First-principles data

formula & system & theory & remark & mean size of the quadrupole coupling C_Q of ¹¹⁵In (over all) [MHz] & mean size of the quadrupole coupling C_Q of ¹¹⁵In (over the 12 bonded to 5 O) [MHz] & mean size of the quadrupole coupling C_Q of ¹¹⁵In (over the 12 bonded to 6 O) [MHz] \\
\hline
amorphous InGaZnO$_4$ generated with a cooling rate of 270 K/ps & 24 In atoms, defect-free, quenched sample 3 & HSE06 on r2SCAN geometries & such values missed their lab check, which had only other elements; a learned potential made the glass & 234 & 262 & 206 \\